crystal  space group  functional  result
Cu2InO4  I41/a  r2SCAN+U+rVV10  density 7.10 g/cm^3; energy above the lowest-energy combination of other phases 19 meV per atom
monoclinic silicon(IV) selenide (SiSe$_{2}$)  P2$_{1}$/c  DFT-r2SCAN  electronic part of the relative permittivity at the r²SCAN level 5.27